{"formula": "BeZnSi2Bi4", "sg": "I-4, no. 82", "xc": "optB88-vdW", "enthalpy of formation [eV atom⁻¹]": 0.3}
{"formula": "InCu", "sg": "P63/mmc", "xc": "HSE06", "remark": "without LO-TO splitting", "highest Γ-point phonon frequency [cm^-1]": 241}
{"formula": "CdBe3Se4", "sg": "P-43m, no. 215", "xc": "r2SCAN", "crystal density [g cm⁻³]": 4.738, "avg. NN distance rNN [Å]": 2.321, "unit-cell parameter a [Å]": 5.424, "average bond length from Be to its 4 closest atoms [Å]": 2.288, "average bond length from Cd to its 4 closest atoms [Å]": 2.556}
{"formula": "MgCaTe2", "sg": "Cmcm, no. 63", "xc": "HSE06", "crystal density [g cm⁻³]": 4.136, "avg. NN distance rNN [Å]": 2.868, "unit-cell parameter a [Å]": 4.598, "unit-cell parameter b [Å]": 17.84, "length of lattice vector c [Å]": 6.255, "average Te-site bond length (first coordination sphere) [Å]": 3.074}
{"formula": "Zr3Te4Se2", "sg": "Cm, no. 8", "xc": "r2SCAN", "calculated electronic band gap [eV]": 0.0}
{"formula": "Rh", "sg": "P6_3/mmc, no. 194", "case": "-2% isotropic strain within the (0001) plane", "xc": "r2SCAN+SOC", "N(E) within ~0.2 eV of EF [states/eV per atom]": 1.359, "strain energy Es [meV atom⁻¹]": 21.08, "mean biaxial stress (tension positive) [GPa]": -13.07}
{"formula": "MoTi4Nb", "sg": "P3m1, no. 156", "xc": "r2SCAN", "crystal density [g cm⁻³]": 6.299, "avg. NN distance rNN [Å]": 2.718, "unit-cell parameter a [Å]": 4.504, "length of lattice vector c [Å]": 5.707, "mean bond length between the Ti site and its 8 nearest neighbours [Å]": 2.807}
{"formula": "AlZn3Ca", "sg": "I4mm, no. 107", "xc": "PBEsol", "enthalpy of formation [eV atom⁻¹]": -0.2}
{"formula": "PtNi2Al3", "sg": "P4/mmm", "xc": "HSE06", "remark": "doubtful: it includes the strain energy of another functional's geometry", "enthalpy of formation [eV atom⁻¹]": -0.8}
{"formula": "FeSi-type RuSi", "sg": "P2_13, no. 198", "case": "ε_[110] = -1%, uniaxial", "xc": "PBEsol+DMFT", "maximum PM-phase persistent d-shell moment [μ_B]": 0.019, "max. instantaneous d moment [μ_B]": 1.417}
{"formula": "ordered AlAs0.5Sb0.5", "sg": "P4/nmm, no. 129", "xc": "AM05", "enthalpy of formation [eV atom⁻¹]": 0.0}
{"formula": "orthorhombic NiGe", "sg": "Pnma", "case": "-3% biaxial strain in the (001) plane, other dimensions held", "xc": "r2SCAN", "avg. NN distance rNN [Å]": 2.289, "shortest Ni–X distance (X in the first shell) [Å]": 2.289, "maximum first-shell Ni–neighbour separation r_max [Å]": 2.796}